DFT results

| Formula | Space group | System | Theory | Remark | Result |
|---|---|---|---|---|---|
| α-quartz SiO2(0001) with 9.7 geminal silanols per nm² | - | band of the Si-O stretch of OH bonded to Si (the higher in wavenumber of 2 such; one mode per cell), simulation cell of 1.4 nm² | DFT (PBEsol) | - | average length of the bonds undergoing the stretching vibration 1.628 Å |
| InGaZnO4 in the amorphous phase | - | O atom (neighbours Ga at 1.89 Å (which has 4 O), Ga at 1.91 Å (4 O), Zn at 2.08 Å (4 O), Zn at 2.14 Å (4 O); 2.8 Å from the defect) at an O vacancy (charge 0; the missing O was bonded to 2 Ga and 1 Zn; nearest metals Ga at 1.3 Å, Zn at 1.9 Å, Ga at 2.5 Å, Ga at 3.1 Å and Zn at 3.4 Å) | r²SCAN ΔSCF | not checked against measurements; a learned potential made the glass | ΔBE(O 1s) relative to the O mean in the defect-free film 1.06 eV |
| diamond cubic Si | Fd-3m | Se on Si's site, charge +1, spin 1/2, about Td symmetry | r²SCAN on HSE06 geometries | - | total spin population on the Se atoms 0.02 electrons; total spin population on the Si atoms 0.98 electrons |